Calculated properties

formula	symmetry	theory	ΔE<sub>f</sub> [eV per atom]
Al8 Cd7 Cu8 Pd1 S24	P1, #1	r2SCANh	-0.89
O6 Pb2 Sb1 Y1	C2/c, #15	r²SCAN	-2.06
In2WO6	P212121	r²SCAN	-2.05
Mn2Ir2Au2Al	I4/mmm	r²SCAN	-0.54